According to PBEsol, tetragonal HgINa2S in P4/mmm (remark: doubtful: it includes the strain energy of another functional's geometry) has an energy of mixing from Na3SI and Hg3SI in the Pm-3m structure of -67.42 meV/atom.